substitutional bismuth on an tantalum site in a-Ta50N32O18, averaged over sites / RPBE on r2SCAN geometries (remark: not checked against measurements; a learned potential made the glass; some hops differ from the host atom's; only 2 sites gave a value; sites were chosen for an easy hop of the host's atom) / Eb(solute–V_Ta), neighbouring pair, positive for attraction 0.05 eV
rock salt Zn0.67Mg0.33O with Se on 8.33% of the anion sites, stress-free, one quasi-random Zn32Mg16O44Se4 cell / HSE06 on r2SCAN+rVV10 geometries (remark: the same calculation in r2SCAN+rVV10 missed its lab check) / total energy relative to the wurtzite structure 224.0 meV per formula unit